First-principles data

Task: estimate the DFT (r2SCAN) result for the (110) surface of CsCl-type TmAu (Pm-3m) (7.5 Å film) (remark: doubtful: the cells may be in different spin or electronic states, so their differences needn't come from the stated change).
Answer: magnetic moment 0.76 μB per atom

Q: What does DFT (PBEsol) give for Cu$_{2}$FeGe$_{3}$ (Cmmm, no. 65)?
A: The magnetic moment is 0.07 μB per atom.

Q: What does DFT (PBEsol) give for TiHg (P4/mmm) (remark: doubtful)?
A: The magnetic moment is 0.33 μB per atom.

Q: What does MS-B86bl give for the (11-20) surface of SrPuO4 (R-3m) (7.8 Å film)?
A: The magnetic moment is 0.33 μB per atom.

Q: What does DFT (LDA) give for an ultrathin sheet of MnPdTe$_{2}$ (R3m, no. 160) (1-layer-thick film)?
A: The magnetic moment is 0.89 μB per atom.

Q: What does DFT (r2SCAN) give for the (001) face of NaVF$_{4}$ (P2$_{1}$/c, no. 14) (d$_{slab}$ = 7.3 Å)?
A: The magnetic moment is 0.33 μB per atom.

Q: What does DFT (PBEsol) give for the (110) face of HfZr$_{3}$VN$_{5}$ (I4mm, no. 107) (d$_{slab}$ = 4.5 Å) (remark: not the ground state)?
A: The magnetic moment is 0.06 μB per atom.

Q: What does DFT (r2SCAN) give for the (11-20) face of BaIrNiCu (R3m, no. 160) (d$_{slab}$ = 4.2 Å)?
A: The magnetic moment is 0.24 μB per atom.